Computed values

tetragonal Os₂Al₃ [I4/mmm], freestanding (101) thin film (t = 0.67 nm), 11 atomic layers, both faces Al-terminated and cut 0.59 Å above the next Al layer, 300 K, current along [010]
functional: PBEsol on rescaled r²SCAN geometries
remark: not checked against measurements
ballistic conductance per unit width at E − EF = -0.2 eV: 4.89 G₀/nm
ballistic conductance per unit width at E − EF = -0.1 eV: 6.25 G₀/nm
ballistic conductance per unit width at E − EF = +0.1 eV: 4.25 G₀/nm
ballistic conductance per unit width at E − EF = +0.2 eV: 4.02 G₀/nm

diamond (C), complex of a native C interstitial and a substitutional Mg dopant, charge -2, C1 but nearly Cs symmetry, further mode above the host's phonon bands: the 4th highest of 5 calculated, largest on a C with 4 C as neighbours
functional: r²SCAN
remark: the defect has a further local mode, which wasn't calculated
harm. freq.: 1420 1/cm